Calculated properties

formula & space group & system & method & remark & result \\
\hline
amorphous Si3N4 with 4.3 NH2 and 4.3 NH per nm² & - & reaction NMe3 → C3H9N* (in which the surface's N-Si bond parts; NMe3 = trimethylamine), 1.16 nm² cell & optB88-vdW//r2SCAN+rVV10 & r2SCAN+rVV10 missed its lab check on barriers; its edge-sharing tetrahedra may be unusually reactive; one patch of a glass that a learned potential made; the slab has a lower form & reaction barrier from the adsorbed state 1.24 eV; energy of the transition state with respect to the separated reactants 0.59 eV \\
Br-covered Cu(110) at a coverage of 16.7 Br atoms/nm², starting from the clean surface & - & reaction HBr(g) → Br(surface) + 1/2 H2(g), surface area of 0.72 nm² per cell & rev-vdW-DF2//r2SCAN+rVV10 & r2SCAN+rVV10 missed its lab check; a rebuilt layer, which a real surface needn't reach & integral reaction energy at this coverage, averaged from zero coverage -0.81 eV \\
amorphous HfO$_2$ with 6.7 OH/nm² & - & reaction O-H* + HfCp(NMe2)3 → O-Hf(C5H5)(NMe2)2* + HNMe2 (HfCp(NMe2)3 = (cyclopentadienyl)tris(dimethylamido)hafnium) at a full inhibitor layer of methanethiol (bound by MeSH + OH* → CH3S* + H2O; 3.3 per nm²), cell footprint 1.19 nm², gas pressure set to 10 Pa & transition-state theory on HSE06-D3(BJ)//r2SCAN+rVV10 & not checked against measurements; a spectator ligand has slipped on or left its metal; one patch of a glass that a learned potential made; the top may be a constrained point on the way into the layer; with estimated vibrations & lg(r$_{net}$ / s⁻¹) per site, competing pathways excluded, T = 150 °C -14.1; lg(r$_{net}$ / s⁻¹) per site, competing pathways excluded, T = 250 °C -12.8; lg(r$_{net}$ / s⁻¹) per site, competing pathways excluded, T = 350 °C -11.9 \\
MoO$_2$Cl$_2$* + SiI$_3$* -> MoO$_2$Cl* + SiClI$_3$* on Si-terminated Mo$_3$Si (110) & - & - & harmonic transition-state theory on r2SCAN+rVV10//rev-vdW-DF2 & the same calculation in rev-vdW-DF2 missed its lab check on barriers; close to its periodic image, so may depend on the cell's size; further bonds break past the saddle & log10 k$_{fwd}$ (s⁻¹ per site, unit coverages) at 200 °C 3.4; log10 k$_{fwd}$ (s⁻¹ per site, unit coverages) at 300 °C 5.0; log10 k$_{fwd}$ (s⁻¹ per site, unit coverages) at 400 °C 6.2; log10 of the reverse reaction rate per site in s⁻¹ at unit coverages and 300 °C 5.0 \\
amorphous In-Zn oxide (In:Zn = 1:1) & - & O atom (bonded to 2 In and 2 Zn at 1.97 to 2.25 Å), defect-free, quenched sample 1 & HSE06 on r2SCAN geometries & such values missed their lab check; a learned potential made the glass & C_Q (e²qQ/h) of ¹⁷O 0.74 MHz \\
interstitial H in amorphous In-Ga-Zn oxide (In:Ga:Zn = 2:3:1) & - & mean over samples & r2SCAN + transition-state theory & a learned potential made the glass; the activation energy is too high, to judge by measurements & lg(D / cm² s⁻¹) at 100 °C for q = +1 -19.4; lg(D / cm² s⁻¹) at 200 °C for q = +1 -15.6; lg(D / cm² s⁻¹) at 300 °C for q = +1 -13.2; lg(D / cm² s⁻¹) at 400 °C for q = +1 -11.5 \\
bare, unpassivated (100) TiN & - & C atom (bonded to 3 H and Ga, and to Ti of the surface) of intact adsorbed GaMe3, 0.86 nm⁻² coverage & RPBE ΔSCF on r2SCAN+rVV10 geometries & its lab check passed, but had no case like this; the hole is probably overscreened in this small cell & C 1s core-level binding energy relative to E$_F$ (calibrated against one experimental peak) 284.55 eV \\
parallel bilayer of MoSe2 on WSe2 midway between AbA BcB and AbA CaC stacking & - & site letters run upward, anions uppercase, layers constrained to equal in-plane lattice constants, doped between two symmetric gate electrodes, Fermi statistics at 300 K, nuclei fixed & rev-vdW-DF2 with spin-orbit coupling & not checked against measurements & electronic free-energy difference ΔF from the AbA BcB configuration at 3×10¹³ holes/cm² 17.42 meV per unit cell; electronic free-energy difference ΔF from the AbA BcB configuration at 1×10¹³ holes/cm² 17.38 meV per unit cell; electronic free-energy difference ΔF from the AbA BcB configuration at 0.3×10¹³ holes/cm² 17.54 meV per unit cell; electronic free energy relative to AbA BcB stacking with no carriers 17.63 meV per unit cell; electronic free energy relative to AbA BcB stacking at an electron density of 0.3×10¹³ cm⁻² 17.61 meV per unit cell; electronic free energy relative to AbA BcB stacking at an electron density of 1×10¹³ cm⁻² 17.54 meV per unit cell \\
fluorinated w-ZnO(10$\bar{1}$0) (11.9 F/nm²) & - & reaction Zn* + 2 F* + HCOOH(g) → Zn vacancy + ZnF(HCOO)(g) + HF(g) at a top Zn atom (originally bonded to 4 F and 1 O), surface area of 1.34 nm² per cell & ωB97M-V//r2SCAN+rVV10 & r2SCAN+rVV10 missed its lab check on which materials etch; the surface is metastable, as it has a lower form & overall ΔE per removed atom 2.50 eV \\
bare, unpassivated (110) IrO$_2$ & - & surface Ir atom (bonded to 6 O; 1.2 Å below the surface's top heavy atom; one of 6 alike) & r2SCAN ΔSCF on r2SCAN+rVV10 geometries & its lab check passed, but had no case like this; the thin slab distorts & iridium 4f7/2 core-electron binding energy shift (ΔCEBE) from the same level in the substrate -0.14 eV; initial-state contribution to the substrate-referenced iridium 4f7/2 binding-energy shift 0.07 eV; final-state (screening) contribution to the Ir 4f7/2 binding energy shift from the substrate line -0.21 eV \\
molybdenum (Mo) & Im$\bar{3}$m, no. 229 & freestanding 0.22-nm-thick (110)-oriented thin film, 1 atom thick, at 300 K, current in the [001] direction & DFT-r2SCAN & not checked against measurements; the relaxation wasn't fully converged; magnetic here, unlike the bulk, perhaps spuriously; functionals differ widely on its moments & ballistic-limit G/W (chemical potential shift Δμ = -0.2 eV) 7.59 G₀/nm; ballistic-limit G/W (chemical potential shift Δμ = -0.1 eV) 7.96 G₀/nm; ballistic-limit G/W (chemical potential shift Δμ = +0.1 eV) 8.69 G₀/nm; ballistic-limit G/W (chemical potential shift Δμ = +0.2 eV) 9.02 G₀/nm \\
gas-phase reaction In(allyl)Cl2 → InCl2 + allyl & - & - & ωB97M(2)//PBE0-D3(BJ) & not checked against measurements & bond dissociation enthalpy at 298 K 199.9 kJ/mol \\
hafnium zirconate (HfZrO$_4$) & Pc, no. 7 & Si on the Hf site, polar orthorhombic phase, Hf and Zr in alternate (001) planes, charge -1, spin 1/2, about C1 symmetry, nucleus: O with 2 Zr at 2.08 to 2.13 Å and 1 Hf at 2.15 Å, 2.64 Å from the atom with the most spin & r2SCAN on HSE06 geometries & - & eQV_zz/h at the ¹⁷O nucleus -1.05 MHz; integrated spin magnetization in the atom's Voronoi volume 0.045 electrons \\
splitting of a free TaH$_2$F$_3$ molecule into neutral TaHF$_3$ and H fragments & - & - & CCSD(T)//ωB97X-D3(BJ) & not checked against measurements & BDE at 0 K 2.83 eV \\
the aqueous equilibrium C7H6NO4⁺ ⇌ C7H5NO4 + H⁺ & - & ligand, in any protonation state: dipicolinate & ωB97M-V/SMD//B3LYP-D4 with 12 explicit outer waters & the method's mean absolute error on like measurements is 1.1 log units & pKa value at 25 °C -0.2; standard Gibbs energy of reaction (Δ$_r$G°) at 25 °C -1.1 kJ/mol \\
amorphous SiO$_2$ with 4.1 OH/nm² & - & reaction [C2F3O2]* + Ru(tmm)(CO)3 → [C2F3O2]Ru(tmm)(CO)2* + CO (Ru(tmm)(CO)3 = tricarbonyl(trimethylenemethane)ruthenium) at a full inhibitor layer of CF3COOH (bound by CF3COOH + OH* → C2O2F3* + H2O; 3.4 per nm²), cell footprint 1.45 nm², gas pressure set to 10 Pa & transition-state theory on r2SCAN+rVV10 & not checked against measurements; an unconfirmed saddle; one patch of a glass that a learned potential made; the slab has a lower form; with estimated vibrations & Arrhenius activation energy referenced to the adsorbed state at 250 °C 1.94 eV; log10 of the prefactor of the reaction from the adsorbed state in s⁻¹ at 250 °C 11.9; log k (base 10, k in s⁻¹) for the surface reaction from the adsorbed state at 250 °C -6.8; log10(k_−1/s⁻¹) for the reverse step at 250 °C 7.9; log10 of the reaction probability at 250 °C -19.3 \\
amorphous Si4O5N2 & - & one NH3 molecule, at one cell's lowest site, centred 2.43 Å from the nearest atom of the undisturbed glass, closest contact N to Si 1.84 Å & rev-vdW-DF2 on r2SCAN+rVV10 geometries & not checked against measurements; a learned potential made the glass; bonds of the glass change & gas insertion energy E$_{ins}$ (w.r.t. the free gas, negative for binding) -1.83 eV \\
the gas-phase dissociative ionization e⁻ + GeMe2Br → GeMeBr + CH3⁺ + 2 e⁻ & - & - & ωB97M-V//ωB97X-D3(BJ) & not checked against measurements & 0 K thermochemical limit for the reaction 11.41 eV \\
elemental silicon (Si) & - & C–Al complex (C$_\text{i}$–Al$_\text{Si}$), charge 0, spin 1/2, about C2v symmetry, nucleus: Si with 4 Si at 2.36 to 2.37 Å, 4.95 Å from the atom with the most spin, mean of 4 alike & r2SCAN on HSE06 geometries & the isotropic part lacks core polarization & isotropic hyperfine constant a(²⁹Si) -5.47 MHz; anisotropic ²⁹Si hyperfine constant b (A∥ = a + 2b) -0.25 MHz \\
tetragonal (P42/nmc) phase of Hf$_{0.5}$Zr$_{0.5}$O$_2$ doped with Mg on 3.12% of cation sites, with 1.56% of the O sites vacant for charge compensation & - & on a (001) polar-phase template at 0% epitaxial strain, in its own energetically favored orientation, one Zr$_{16}$Hf$_{15}$MgO$_{63}$ quasirandom configuration & DFT (LDA) & the same calculation in r2SCAN+rVV10 missed its lab check; the cell is held, and may deform if free; linear only in small fields & mean static relative permittivity at constant strain 52.2; strain-clamped static relative permittivity normal to the film, fourfold axis perpendicular to the film normal 66.9; smallest eigenvalue of the static ε$_r$ tensor at zero strain change 19.6; intermediate principal clamped static permittivity ε^S 66.4; ε$_{max}$^S (static, largest principal value) 70.6 \\
HfO$_2$ (amorphous) on WSe$_2$ (monolayer) & - & O atom (bonded to 4 Hf at 2.09 to 2.44 Å; 3.0 Å into the amorphous HfO2 from the interface) in a stack & HSE06 on HSE06+D3(BJ) geometries & one small model of the interface & IAO atomic charge of oxygen in the electronic ground state -0.82 e \\
bixbyite diindium trioxide & Ia$\bar{3}$, no. 206 & P on the O site, total magnetization (μB): 1 for q = +2, 0 for q = +1 & DFT-r2SCAN & it has rearranged away from the named sites; one charge is never the lowest (negative U); this method missed its lab check & (+2/+1) charge transition level above the VBM 0.91 eV; (+2/+1) charge transition level below the CBM 0.76 eV \\
Pt(acac)2 adsorbed on hydroxylated α-Al2O3(0001), with 15.3 bridging OH per nm² & - & coverage 0.73 per nm², intact & r2SCAN+rVV10 & - & deformation energy of the substrate 0.09 eV; adsorbate deformation energy 0.05 eV; interaction energy (E$_{int}$) of the distorted fragments, adsorbate and surface -1.75 eV; non-local dispersion part of the adsorption energy -0.91 eV \\
gas-phase dissociative ionization e⁻ + Ir(hfac)(cod) → Ir(hfac)⁺ + cod + 2 e⁻ & - & cod: 1,5-cyclooctadiene, hfac: hexafluoroacetylacetonato & r2SCAN-D4//ωB97X-D3(BJ) & not checked against measurements & 0 K thermochemical limit for the reaction 13.25 eV \\